We ran DFT (r2SCAN) on KRh2SbTe3 [Pm] and found that its cell volume per atom is 31.1 Å³/atom.
When F6LiMgMo [Cm] is calculated with r2SCAN+U, the calculated min. direct gap is 4.58 eV.